Simulation summary

compound; space group; functional; remark; highest zone-center phonon [cm⁻¹]
rhombohedral AlGaPSb; R3m, #160; PET-OMat-S (machine-learned potential); without LO-TO splitting; 407